ZrNiCuIn (space group No. 216) by SCAN+rVV10 => volume 15 A^3/atom
Ti2CoP (space group Amm2) by vdW-DF-cx => near-Fermi-level density of states (DOS, window half-width ≈ 0.2 eV) 1.180 states/eV per atom, mean carrier speed at the Fermi energy 1.945 10⁵ m/s